Calculated properties

According to r²SCAN, Al2 Ba1 Se2 Te2 (No. 66) has a longest distance from Ba to its first shell of neighbours of 3.572 Å.

According to r²SCAN, BaSi6N8O (Imm2) (at 6 GPa) has a longest distance from Ba to its first shell of neighbours of 2.790 Å and a change in volume of -3.149 %.

At the r²SCAN level, Ba2 O3 Sr1 (No. 71) (+3% axial strain in the [010] direction) shows a longest distance from Ba to its first shell of neighbours of 2.795 Å and a mean transverse strain of -0.704 %.

According to r²SCAN, Au2 Ba2 Sn1 (No. 71) ((100) plane strained biaxially by +3%) has a longest distance from Ba to its first shell of neighbours of 4.226 Å and a strain normal to the (100) plane of -2.639 %.

At the r²SCAN level, Ba2 Ge1 Se4 (No. 40) ((001) plane strained biaxially by -2.4%) shows a longest distance from Ba to its first shell of neighbours of 3.945 Å and a strain normal to the (001) plane of 1.862 %.

At the r²SCAN level, Ba2 Pd1 Sr3 (No. 71) ((001) plane strained biaxially by -1.6%) shows a longest distance from Ba to its first shell of neighbours of 4.861 Å and a strain normal to the (001) plane of 1.139 %.

At the HSE06 level, Ba2 O6 Pb1 Sn1 (No. 12) (+2% axial strain in the [100] direction) shows a longest distance from Ba to its first shell of neighbours of 3.236 Å and a mean transverse strain of -0.498 %.

At the r²SCAN level, As4 Ba3 Mg2 (No. 12) (at 3 gigapascals) shows a longest distance from Ba to its first shell of neighbours of 3.572 Å and a change in volume of -6.005 %.

According to r²SCAN, BaSrAl4S4Se4 (C222) has a longest distance from Ba to its first shell of neighbours of 3.348 Å.